Calculated properties

At the DFT (r2SCAN) level, Ge₃Hf₂Nb₂ (R-3m, no. 166) shows a V/N of 19.5 Å^3/atom.
According to DFT (PBEsol), HfSe₃Sr (Amm2, no. 38) has a V/N of 27.8 Å^3/atom.